Q: What does r2SCAN give for Ca3La4 (I4/mmm)?
A: The formation energy is 0.02 eV/atom.

Q: What does PBEsol give for Y2Rh2Zn (C2/c)?
A: The bulk modulus B is 106 GPa.

Task: estimate the r2SCAN result for a substitutional magnesium impurity at the copper site in YCuSnS3 (Ama2) (site fraction 1/6).
Answer: energy of substitution -0.34 eV

Q: What does HSE12s give for In2MnHf2S6 (C2/m)?
A: The calculated VBM–CBM gap is 1.27 eV.

Q: What does PBEsol give for a neutral gallium-on-indium antisite in InGaAsSb (P-4m2) (32-site supercell, all Δμ = 0 relative to the elemental phases)?
A: The defect formation enthalpy ΔH_f is -0.15 eV.

Q: What does rVV10 give for a substitutional antimony impurity at the hafnium site (site 2 of 2) in Hf2TaSnS8 (P3m1) (site fraction 1/8)?
A: The energy of substitution is 4.71 eV.

Q: What does PET-OMAD-S (machine-learned potential) give for Hf3Zr2CN4 (I4/mmm)?
A: The bulk modulus B is 251 GPa.

Q: What does r2SCAN give for the (110) surface of Sc3Ru2Cu (P4/mmm) (6.8 Å film)?
A: The surface energy is 1.93 J/m².